Within hybrid DFT (HSE06), a silicon dangling bond back-bonded to three silicon atoms near the interface of HfSiO4 with Si(001) (0.6 Å into the Si from interface 1, the upper (001) face of Si against HfSiO4, total charge 0, reaction: Si-H + HCl → Si-Cl + H2) (remark: one path at one site in one model; not checked against measurements) is found to have an E_IS − [E(neutral passivated site) + E(HCl, gas)] of 1.02 eV, a saddle-point energy measured from the neutral passivated site and a gas-phase HCl molecule at infinite separation of 1.47 eV, a FS energy vs. lone neutral passivated center and HCl(g) of 0.27 eV and a reaction energy from isolated reactants to isolated products of 0.08 eV.